Task: estimate the DFT (PBE) result for a (110)-oriented surface of copper (Cu) (Fm-3m, #225) (11.3-Å-thick slab).
Answer: density of states within about 0.2 eV of the Fermi energy 0.273 states/eV per atom

Task: estimate the DFT-LDA result for the Co₂NiSi₆(10-10) surface (P-3m1, #164) (9.8-Å-thick slab).
Answer: density of states within about 0.2 eV of the Fermi energy 0.433 states/eV per atom